Calculations on TiCu2Al4 in R3m with PET-OMAD-S (machine-learned potential) yield a Hill shear modulus of 41.22 GPa, a Hill-averaged Young's modulus of 108.7 GPa, an elastic stiffness constant C11 of 147.1 GPa, an elastic stiffness constant C12 of 69.79 GPa, an elastic stiffness constant C13 of 69.14 GPa and an elastic stiffness constant C33 of 193.7 GPa.
Calculations on Mg2Cu3Ga in P63/mmc with SevenNet-l3i5 (machine-learned potential) yield a Hill shear modulus of 28.06 GPa, a Hill-averaged Young's modulus of 76.44 GPa, an elastic stiffness constant C11 of 132.3 GPa, an elastic stiffness constant C12 of 71.98 GPa, an elastic stiffness constant C13 of 70.07 GPa and an elastic stiffness constant C33 of 141.8 GPa.
With PET-OMat-S (machine-learned potential), we obtain for Sn3Ge3Si5C in Cm a Hill shear modulus of 41.62 GPa, a Hill-averaged Young's modulus of 103.6 GPa, a largest normal-mode wavenumber at the simulation cell's Brillouin-zone center of 509.0 cm-1, an alloy formation enthalpy from the Cm parent compounds Sn6Si5C and Ge6Si5C of -2.181 meV per atom, a VRH Poisson's ratio of 0.244 and a HV (empirical estimate) of 6.285 GPa.
With MACE-MPA-0 (machine-learned potential), we obtain for BAl4PSb2As2 in Pm a Hill shear modulus of 29.94 GPa, a Hill-averaged Young's modulus of 78.81 GPa, a largest normal-mode wavenumber at the simulation cell's Brillouin-zone center of 472.5 cm-1, an alloy formation enthalpy from the R3m parent compounds BAl4PSb4 and BAl4PAs4 of 15.85 meV per atom, a VRH Poisson's ratio of 0.316 and a HV (empirical estimate) of 4.521 GPa.
With PET-OMAD-S (machine-learned potential), we obtain for Ge2Sn2SeSTe2 in Pm a Hill shear modulus of 20.18 GPa, a Hill-averaged Young's modulus of 51.66 GPa, a largest normal-mode wavenumber at the simulation cell's Brillouin-zone center of 206.8 cm-1, an alloy formation enthalpy from the R3m parent compounds GeSnSTe and GeSnSeTe of 2.239 meV per atom, a VRH Poisson's ratio of 0.280 and a longitudinal sound velocity vl (polycrystalline) of 3.305 km s⁻¹.
Calculations on TiNbCo16 in C2/m with MACE-MPA-0 (machine-learned potential) yield a Hill shear modulus of 89.48 GPa, a Hill-averaged Young's modulus of 231.8 GPa, a largest normal-mode wavenumber at the simulation cell's Brillouin-zone center of 245.8 cm-1, an alloy formation enthalpy from the I4/mmm parent compounds TiCo8 and NbCo8 of 0.561 meV per atom, a VRH Poisson's ratio of 0.295 and a longitudinal sound velocity vl (polycrystalline) of 5.951 km s⁻¹.
With MACE-MPA-0 (machine-learned potential), we obtain for Hf2Ta3Nb2C7 in I4mm a Hill shear modulus of 213.5 GPa, a Hill-averaged Young's modulus of 527.4 GPa, an elastic stiffness constant C11 of 610.4 GPa, an elastic stiffness constant C12 of 233.5 GPa, an elastic stiffness constant C13 of 152.7 GPa and an elastic stiffness constant C33 of 687.1 GPa.
With Stillinger-Weber (force field), we obtain for Hg4ZnSe4Te in Imm2 a Hill shear modulus of 19.43 GPa, a Hill-averaged Young's modulus of 51.89 GPa, a VRH Poisson's ratio of 0.336, a longitudinal sound velocity vl (polycrystalline) of 3.184 km s⁻¹, a polycrystalline shear wave velocity of 1.583 km s⁻¹ and a Debye temperature derived from elastic moduli of 174.0 K.
With MEAM (force field), we obtain for CoCu2 in P2/m a Hill shear modulus of 63.58 GPa, a Hill-averaged Young's modulus of 169.0 GPa, a VRH Poisson's ratio of 0.329, a longitudinal sound velocity vl (polycrystalline) of 5.332 km s⁻¹, a polycrystalline shear wave velocity of 2.690 km s⁻¹ and a Debye temperature derived from elastic moduli of 395.3 K.
Calculations on CdZn2HgSTe3 in Amm2 with MACE-MPA-0 (machine-learned potential) yield a Hill shear modulus of 16.85 GPa, a Hill-averaged Young's modulus of 44.48 GPa, a largest normal-mode wavenumber at the simulation cell's Brillouin-zone center of 222.2 cm-1, an alloy formation enthalpy from the Amm2 parent compounds CdHg3STe3 and CdZn3STe3 of 13.53 meV per atom, a VRH Poisson's ratio of 0.320 and a longitudinal sound velocity vl (polycrystalline) of 3.298 km s⁻¹.
Calculations on Sc5AlN6 in Cmmm with PET-OMAD-S (machine-learned potential) yield a Hill shear modulus of 164.8 GPa, a Hill-averaged Young's modulus of 389.8 GPa, a VRH Poisson's ratio of 0.183, a longitudinal sound velocity vl (polycrystalline) of 9.905 km s⁻¹, a polycrystalline shear wave velocity of 6.169 km s⁻¹ and a Debye temperature derived from elastic moduli of 917.5 K.
Calculations on Zn2Ge2Sb3As in C2 with PBEsol yield a Hill shear modulus of 29.47 GPa, a Hill-averaged Young's modulus of 75.12 GPa, a largest normal-mode wavenumber at the simulation cell's Brillouin-zone center of 241.2 cm-1, an alloy formation enthalpy from the I-42d parent compounds ZnGeAs2 and ZnGeSb2 of 10.75 meV per atom, a VRH Poisson's ratio of 0.274 and a longitudinal sound velocity vl (polycrystalline) of 4.120 km s⁻¹.
Calculations on Ti2Co3Al2 in R3m with PET-OMat-S (machine-learned potential) yield a Hill shear modulus of 26.02 GPa, a Hill-averaged Young's modulus of 73.05 GPa, an elastic stiffness constant C11 of 190.3 GPa, an elastic stiffness constant C12 of 75.36 GPa, an elastic stiffness constant C13 of 94.17 GPa and an elastic stiffness constant C33 of 247.2 GPa.
Calculations on VIr2Te6 in C2/m with SevenNet-0 (machine-learned potential) yield a Hill shear modulus of 14.86 GPa, a Hill-averaged Young's modulus of 40.69 GPa, a VRH Poisson's ratio of 0.369, a longitudinal sound velocity vl (polycrystalline) of 2.862 km s⁻¹, a polycrystalline shear wave velocity of 1.303 km s⁻¹ and a Debye temperature derived from elastic moduli of 148.9 K.
Calculations on PdCu5Zn6 in Cmmm with PET-MAD-S 1.6 (machine-learned potential) yield a Hill shear modulus of 27.68 GPa, a Hill-averaged Young's modulus of 77.02 GPa, a VRH Poisson's ratio of 0.391, a longitudinal sound velocity vl (polycrystalline) of 4.181 km s⁻¹, a polycrystalline shear wave velocity of 1.768 km s⁻¹ and a Debye temperature derived from elastic moduli of 254.7 K.
With PET-MAD-S 1.6+D3(BJ) (machine-learned potential), we obtain for PNF2 in Cmc21 a Hill shear modulus of 7.96 GPa, a Hill-averaged Young's modulus of 20.89 GPa and a VRH Poisson's ratio of 0.312.
Calculations on Mg3Pd2Ag3 in P-62m with PET-OMat-S (machine-learned potential) yield a Hill shear modulus of 28.85 GPa, a Hill-averaged Young's modulus of 76.85 GPa, an elastic stiffness constant C11 of 126.5 GPa, an elastic stiffness constant C12 of 66.73 GPa, an elastic stiffness constant C13 of 55.22 GPa and an elastic stiffness constant C33 of 92.24 GPa.
Calculations on Mg2SeTe in P3m1 with PET-MAD-S 1.6 (machine-learned potential) yield a Hill shear modulus of 13.04 GPa, a Hill-averaged Young's modulus of 35.32 GPa, an elastic stiffness constant C11 of 60.58 GPa, an elastic stiffness constant C12 of 32.67 GPa, an elastic stiffness constant C13 of 27.85 GPa and an elastic stiffness constant C33 of 67.50 GPa.
Calculations on Au4In in I4/m with PET-OMat-S (machine-learned potential) yield a Hill shear modulus of 14.65 GPa, a Hill-averaged Young's modulus of 42.08 GPa, an elastic stiffness constant C11 of 125.8 GPa, an elastic stiffness constant C12 of 95.33 GPa, an elastic stiffness constant C13 of 106.3 GPa and an elastic stiffness constant C33 of 131.6 GPa.
With PBEsol, we obtain for Pb3GeO8 in P2 a Hill shear modulus of 46.35 GPa, a Hill-averaged Young's modulus of 125.3 GPa, a largest normal-mode wavenumber at the simulation cell's Brillouin-zone center of 638.9 cm-1, an alloy formation enthalpy from the Pbcn parent compounds PbO2 and GeO2 of 37.71 meV per atom, a VRH Poisson's ratio of 0.352 and a longitudinal sound velocity vl (polycrystalline) of 4.732 km s⁻¹.
With PET-OMat-S (machine-learned potential), we obtain for Mn2Co3CuNi2 in Fmmm a Hill shear modulus of 63.20 GPa, a Hill-averaged Young's modulus of 165.2 GPa, a largest normal-mode wavenumber at the simulation cell's Brillouin-zone center of 295.8 cm-1, an alloy formation enthalpy from the P4/mmm parent compounds MnCo2Ni and MnCu2Ni of 17.52 meV per atom, a VRH Poisson's ratio of 0.307 and a longitudinal sound velocity vl (polycrystalline) of 5.159 km s⁻¹.
Calculations on Sb4S3SeTe2 in R3m with rVV10 yield a Hill shear modulus of 21.42 GPa, a Hill-averaged Young's modulus of 54.26 GPa, an elastic stiffness constant C11 of 81.60 GPa and an elastic stiffness constant C12 of 29.52 GPa.
With MACE-MPA-0 (machine-learned potential), we obtain for TiCrAlC in P-6m2 a Hill shear modulus of 104.6 GPa, a Hill-averaged Young's modulus of 257.1 GPa, an elastic stiffness constant C11 of 288.3 GPa, an elastic stiffness constant C12 of 84.34 GPa, an elastic stiffness constant C13 of 97.80 GPa and an elastic stiffness constant C33 of 283.3 GPa.
With PET-OMat-S (machine-learned potential), we obtain for TaIr in P4/mmm a Hill shear modulus of 99.83 GPa, a Hill-averaged Young's modulus of 265.6 GPa, an elastic stiffness constant C11 of 408.1 GPa, an elastic stiffness constant C12 of 171.7 GPa, an elastic stiffness constant C13 of 187.6 GPa and an elastic stiffness constant C33 of 441.2 GPa.